First-principles data

We ran HSE06 hybrid DFT on a zirconium-on-germanium substitution in cristobalite-like GeSe2 (I-42d, No. 122) and found that its Zr–Se nearest-neighbour bond length for charge 0 is 2.54 Å, its Zr dopant offset from the lattice site at q = 0 is 0.02 Å, its Zr–Se nearest-neighbour bond length for charge -2 is 2.57 Å and its Zr dopant offset from the lattice site at q = -2 is 0.44 Å. When a zirconium-on-germanium substitution in α-GeSe (Pnma, No. 62) is calculated with HSE06 hybrid DFT, the Zr–Se nearest-neighbour bond length for charge +2 is 2.75 Å, the Zr dopant offset from the lattice site at q = +2 is 0.75 Å, the Zr–Se nearest-neighbour bond length for charge +1 is 2.70 Å, the Zr dopant offset from the lattice site at q = +1 is 0.51 Å, the Zr–Se nearest-neighbour bond length for charge 0 is 2.70 Å and the Zr dopant offset from the lattice site at q = 0 is 0.54 Å. We ran DD-RSH-CAM on a zirconium-on-tungsten substitution in 2H-WSe2 (P63/mmc, No. 194) and found that its Zr–Se nearest-neighbour bond length for charge 0 is 2.60 Å and its Zr dopant offset from the lattice site at q = 0 is 0.02 Å.